Simulation summary

| Formula | System | Functional | Remark | Result |
|---|---|---|---|---|
| cleavage of the Si–O bond by aqueous HF2⁻ in the Si(OH)2F-OSi(OH)3 cluster model of SiO2 | 6 additional explicit water molecules, 1 M etchant, associative mechanism | ωB97M-V/C-PCM//B3LYP-D4 | this method missed its lab check; the change with temperature is unreliable | log10 of the Eyring rate constant per bond (s⁻¹) at 80 °C and 1 M etchant 5.8 |
| gaseous MnH(CO)3 | name: tricarbonylhydridomanganese | binary-encounter-Bethe (BEB) theory on Hartree-Fock orbitals with an ωB97M-V threshold | not checked against measurements; a ground state's spin is unsure | electron-impact ionization rate constant (Maxwellian EEDF, T_e = 2 eV) 4.4e-16 m³/s; electron-impact ionization rate constant (Maxwellian EEDF, T_e = 3 eV) 2.4e-15 m³/s |